Computed values

- gaseous Ni(OH)(Me-amd), name: (N,N'-dimethylacetamidinato)(hydroxo)nickel: G0W0@ωB97X-D3(BJ)//ωB97X-D3(BJ) (remark: not checked against measurements) ionization energy of occupied level 37, counted from the highest, degenerate levels grouped 28.9 eV, ionization energy of occupied level 38, counted from the highest, degenerate levels grouped 29.2 eV